HSE06 predicts that the (110) surface of MnP-type PtGe (space group Pnma) (6.2 Å film) has a work function Φ of 4.8 eV. r²SCAN gives the (001) surface plane of Ta9Nb2 (space group C2/m, monoclinic) (t_film = 10.9 Å) a work function Φ of 3.7 eV. LDA gives Ag3VF8 (space group C222) a near-Fermi-level density of states (DOS, window half-width ≈ 0.4 eV) of 0.511 states/eV per atom. SCAN+rVV10 gives Pt substituting for Ni in Ni2GeO4 (space group I41/amd, tetragonal) (1 out of 8) a net spin magnetic moment per cell of 14 Bohr magnetons and a largest atomic spin magnetic moment of 1.677 Bohr magnetons. In the lab, Ge3N4 (phase not stated) shows a formation enthalpy of -65.3 kJ/mol (298 K). LDA gives α-Ge3N4 (remark: doubtful: it includes the strain energy of another functional's geometry) an enthalpy of formation of -0.5 eV atom⁻¹. GGA-PBEsol gives Ag2ZnSiSe2Te2 (space group Fmm2) a near-Fermi-level density of states (DOS, window half-width ≈ 0.4 eV) of 0.091 states/eV per atom. HSE06 predicts that the (100) surface plane of GaAl4N5 (space group I-4, tetragonal) (t_film = 10.4 Å) has a ⟨dNN⟩ of 1.862 Å, a slab thickness between the outermost nuclei of 9.889 Å and a shortest nearest-neighbor distance of 1.812 Å. HSE06 gives LaAl2SnSi (space group Cmcm, orthorhombic) a volume per atom of 22 A^3/atom. optB86b-vdW predicts that the neutral Sb self-interstitial in Sb3Se2 (space group R-3m, rhombohedral) (35-atom simulation cell, Sb-rich chemical potentials) (remark: doubtful: it includes the strain energy of another functional's geometry) has a formation energy of 1.0 eV. HSE06 gives LiSr4Nb3O12 (space group Im-3m, cubic) a crystal density of 5.313 g/cm^3, a ⟨dNN⟩ of 2.127 Å, an a of 8.030 Å and a Nb–neighbour distance averaged over the 6 closest atoms of 1.969 Å. MACE-MPA-0 (machine-learned potential) predicts that Ba3Zn4Ga2 (space group C2/m, monoclinic) has a shear modulus (VRH average) of 12.65 GPa, a modulus of elasticity (Hill average) of 32.65 GPa and a Poisson's ratio from the Hill-averaged bulk and shear moduli of 0.291. TM predicts that Al substituting for Sn in AuSn2 (space group C2/c) (1 in 16) has a near-Fermi-level density of states (DOS, window half-width ≈ 0.4 eV) of 0.436 states/eV per atom. SG4 gives Pd substituting for Ru in Ti2TaRu4Al (space group P4/mmm, tetragonal) (1 out of 16) a near-Fermi-level density of states (DOS, window half-width ≈ 0.4 eV) of 0.339 states/eV per atom. HSE12s gives a neutral Fe vacancy defect in Sc2FePt (space group Fm-3m, cubic) (periodic cell with 32 atoms) a near-Fermi-level density of states (DOS, window half-width ≈ 0.4 eV) of 0.405 states/eV per atom, a spin polarization P close to the Fermi level of 16.15 % and a largest atomic spin magnetic moment of 2.860 Bohr magnetons. HSE06 predicts that the neutral Ni self-interstitial in PdNiIn2Bi (space group P3m1, trigonal) (periodic cell with 30 atoms) has a near-Fermi-level density of states (DOS, window half-width ≈ 0.4 eV) of 0.380 states/eV per atom. r²SCAN gives the (110) surface plane of rock salt GaTe (space group Fm-3m, cubic) (t_film = 4.1 Å) a near-Fermi-level density of states (DOS, window half-width ≈ 0.2 eV) of 0.355 states/eV per atom. GGA-PBEsol predicts that TaIr (space group I41/amd, tetragonal) has a K0 of 297 GPa. vdW-DF2 gives Cd5S2Se3 (space group I-4m2, tetragonal) a computed widest DOS gap near the Fermi level EF of 0.699 eV and a computed E_LUMO − E_HOMO of 0.699 eV. r2SCAN+SOC predicts that the (10-10) surface plane of TaReSi (space group P-62m, hexagonal) (t_film = 17.8 Å) has a γ_surf of 2.6 J/m2. r2SCANh predicts that Ag substituting for Ni in K3NiO2 (space group P41212, tetragonal) (1 out of 4) (remark: doubtful: the run may have ended in a false, metastable or unconverged electronic or spin state) has a computed widest DOS gap near the Fermi level EF of 2.191 eV, a computed E_LUMO − E_HOMO of 2.191 eV, a net spin magnetic moment per cell of 1 Bohr magnetons and a largest atomic spin magnetic moment of 0.921 Bohr magnetons. Experiment gives undoped As2Se3 (amorphous) an optical gap of 1.76 eV (Tauc plot). HSE06 predicts that Te substituting for As (3-fold site) in As2Se3 (space group C2/m, monoclinic) (with 12.5% tellurium) has a computed widest DOS gap near the Fermi level EF of 0.501 eV and a computed E_LUMO − E_HOMO of 0.000 eV. Experimentally, ZnTe (F-43m) has a density of 5.636 g/cm³ (300 K). r2SCAN+rVV10 predicts that ZnTe (space group P4/nmm, tetragonal) has an a of 4.242 Å, a unit-cell parameter c of 6.124 Å, a crystal density of 5.815 g/cm^3, a ⟨dNN⟩ of 2.694 Å and a Te–neighbour distance averaged over the 4 closest atoms of 2.694 Å. GGA-PBEsol gives the (110) surface of PdNiZnIn (space group F-43m) (6.5 Å film) a near-Fermi-level density of states (DOS, window half-width ≈ 0.2 eV) of 0.497 states/eV per atom. GGA-PBEsol gives the (110) surface plane of Co4Pt3Pd2Ni (space group P4/mmm, tetragonal) (t_film = 5.6 Å) a γ_surf of 2.4 J/m2. r2SCAN+D3(BJ)-ATM gives the (10-10) surface plane of Ba3Se2Po (space group P-3m1, trigonal) (t_film = 12.3 Å) a VBM depth below vacuum of 3.9 eV. MACE-MPA-0+D3(BJ) (machine-learned potential) gives Mg4Zn3O7 (space group Imm2, orthorhombic) an enthalpy of formation of -2.3 eV atom⁻¹. r²SCAN predicts that a neutral Hg-on-Pb antisite (site 2 of 2) in Pb2Sn3HgS6 (space group P1, triclinic) (vs. pure elements, 36 atoms/cell) (remark: doubtful: it includes the strain energy of another functional's geometry) has a formation energy of 0.9 eV. MS0 gives Rh3Co2Ru2Ti (space group Pmm2) (remark: doubtful: it includes the strain energy of another functional's geometry) an alloy formation enthalpy from the Pmm2 parent compounds Rh3Co4Ti and Rh3Ru4Ti of 17.91 meV atom⁻¹. RS-DDH predicts that Co substituting for Fe in FeAsO4 (space group P-1, triclinic) (1 out of 10) has a computed widest DOS gap near the Fermi level EF of 3.706 eV, a computed E_LUMO − E_HOMO of 3.706 eV, a net spin magnetic moment per cell of 1 Bohr magnetons and a largest atomic spin magnetic moment of 4.062 Bohr magnetons. HISS predicts that the (100) surface plane of FeSO4 (space group Pmn21, orthorhombic) (t_film = 8.9 Å) (remark: not the ground state) has a magnetization M of 0.7 μB per atom. HISS+SOC predicts that the (110) surface plane of BaTiV2O8 (space group C2/m, monoclinic) (t_film = 4.7 Å) has a computed min. direct gap of 4.874 eV. HSE06 gives SrMgSe2 (space group R-3m, rhombohedral) a computed widest DOS gap near the Fermi level EF of 3.206 eV and a computed E_LUMO − E_HOMO of 3.206 eV.